HSE06 gives HgHfO3 (R-3c) a magnetic moment per atom of 0.00 μB/atom.

r²SCAN+rVV10 gives Na₂EuInSb₂ (Pmc2₁) a magnetic moment per atom of 0.00 μB/atom.

r2SCAN gives CsLa5Al2N2 (P4/mmm) (remark: the magnetic order is undecided) a magnetic moment per atom of 0.04 μB/atom.

r2SCAN predicts that Hf₆TiN₈ (Fm-3m) has a magnetic moment per atom of 0.00 μB/atom.

MS2 predicts that double perovskite Sr2AlTaO6 (Fm-3m) has a magnetic moment per atom of 0.00 μB/atom.

r2SCAN predicts that BaThTa₄Si₄C₂ (P4/mmm) has a magnetic moment per atom of 0.00 μB/atom.

r2SCAN gives RbHf₇N₈ (P-3m1) a magnetic moment per atom of 0.00 μB/atom.

r2SCAN predicts that Ta₃C₂ (R-3c) has a magnetic moment per atom of 0.00 μB/atom.

r2SCAN predicts that Hf₂Cd₃In₂Sn (Pmmm) has a magnetic moment per atom of 0.00 μB/atom.

r2SCAN gives Y₁₅Zr₂N₁₉ (P4/mmm) a magnetic moment per atom of 0.00 μB/atom.

r²SCAN+rVV10 gives LiY₂I₃ (I4/mmm) a magnetic moment per atom of 0.00 μB/atom.

r²SCAN+rVV10 gives SrAg₂Si₂ (I4/mmm) a magnetic moment per atom of 0.00 μB/atom.

PBEsol gives Si₅O₄N₄ (Pmc2₁) a magnetic moment per atom of 0.00 μB/atom.

r2SCAN predicts that Nb₂Mo₂MnBeAlSi (P4/mbm) has a magnetic moment per atom of 0.00 μB/atom.

r2SCAN gives Rh₇Pt₃Sn₂ (P-3m1) a magnetic moment per atom of 0.00 μB/atom.

r2SCAN gives CoPd₅Te₄ (C2) a magnetic moment per atom of 0.00 μB/atom.

r2SCAN gives Ta3GaC2 (P63/mmc) a magnetic moment per atom of 0.00 μB/atom.

r²SCAN+rVV10 gives Tm₂ZrS₅ (Pnma) (remark: 4f moments left out) a magnetic moment per atom of 0.00 μB/atom.

r²SCAN+rVV10 predicts that Sc(O₂)(OH)·3H₂O (Cm) has a magnetic moment per atom of 0.00 μB/atom.

r2SCAN predicts that Cd₈Be₃O₁₁ (Cc) has a magnetic moment per atom of 0.00 μB/atom.

r2SCAN gives Co₂P (Fm-3m) a magnetic moment per atom of 0.00 μB/atom.

r2SCAN predicts that Ni₂CuAl (Fm-3m) (remark: the magnetic order is undecided) has a magnetic moment per atom of 0.08 μB/atom.

r2SCAN gives Ta₄Pd₂C₃ (P-3m1) a magnetic moment per atom of 0.00 μB/atom.

r2SCAN predicts that GaO (Aea2) has a magnetic moment per atom of 0.00 μB/atom.

HSE06 predicts that SrCuAuO₄ (C2/c) has a magnetic moment per atom of 0.00 μB/atom.

r2SCAN gives LaAg3AlTa3O12 (R-3c) a magnetic moment per atom of 0.00 μB/atom.

BEEF-vdW predicts that ordered W₀.₅Mo₀.₅O₃ (Pmn2₁) has a magnetic moment per atom of 0.00 μB/atom.

r2SCAN gives Cd₂SnSF₄ (R-3m) a magnetic moment per atom of 0.00 μB/atom.

HSEsol predicts that In₁₈GeSb₆S₃₅ (Pm) has a magnetic moment per atom of 0.00 μB/atom.

r²SCAN+rVV10 gives galena (PbS) (Fm-3m) a magnetic moment per atom of 0.00 μB/atom.

r2SCAN predicts that Ba₂Pt (Pnma) has a magnetic moment per atom of 0.00 μB/atom.

r2SCAN predicts that RbTi₂W₃N₆ (P-6m2) (remark: the magnetic order is undecided) has a magnetic moment per atom of 0.09 μB/atom.